First-principles data

| Formula | Case | Method | Remark | Result |
|---|---|---|---|---|
| polar o-phase (Pca21) ZrO₂ (011) film with 8 layers of metal ions and vacuum on both sides | polar axis c, in-plane lattice relaxed, with areas as cut, with 1 × (OH⁻ added on the positive face and H⁺ added on the negative face) per 38 Å² cell | r2SCAN+rVV10 | not checked against measurements; sensitive to the arrangement of H; the k-mesh can miss a band edge | bulk-referenced electron affinity (positive polarization face) 2.77 eV; bulk-referenced electron affinity (negative polarization face) 1.92 eV |
| slab model of the monoclinic HfO₂ (011) surface (P21/c, free-standing, 6 cation layers) | before adsorption | one-shot HSE06 on r2SCAN+rVV10 orbitals and geometries | not checked against measurements; the k-mesh can miss a band edge | depth of the bulk conduction band minimum below the mean vacuum level of the two faces 1.34 eV |
| a free-standing (111) film of 5 cation layers cut from polar orthorhombic (Pca21) Hf0.5Zr0.5O2 | polar axis c, Hf and Zr in alternate planes, with 1 × (O replaced by N on the positive face and O replaced by F on the negative face) per 45 Å² cell | r2SCAN+rVV10 | not checked against measurements; the k-mesh can miss a band edge | bulk-referenced electron affinity (positive polarization face) 2.35 eV; bulk-referenced electron affinity (negative polarization face) 2.61 eV |